At the r2SCAN level, chlorine incorporated on the oxygen sublattice next to gallium incorporated on the zirconium sublattice in monoclinic ZrO2 (P2_1/c, monoclinic) (charge 0, on the O site with 3 Zr at 2.05 to 2.16 Å) shows a Bader effective charge of an individual O atom at a distance of 5.0 Å from the defect center of -1.36 e, a Bader effective charge of an individual O atom at a distance of 5.2 Å from the defect center of -1.35 e, a Bader effective charge of an individual O atom at a distance of 5.3 Å from the defect center of -1.31 e and a Bader effective charge of an individual O atom at a distance of 5.4 Å from the defect center of -1.34 e.
At the r2SCAN level, a Zn atom (bonded to 4 O; 2.80 Å from the defect) at interstitial H (charge +1; as a hydroxyl; nearest metals Zn at 2.5 Å, Zn at 2.5 Å, Zn at 2.5 Å, Zn at 2.6 Å and Zn at 2.8 Å) in a-InGaZnO (In:Ga:Zn = 5:1:6) (remark: such values missed their lab check; a learned potential made the glass; includes a lasting rearrangement of the glass) shows a ⁶⁷Zn quadrupole coupling C_Q (eQV_zz/h) of 24.5 MHz and a quadrupole asymmetry parameter η of 0.13.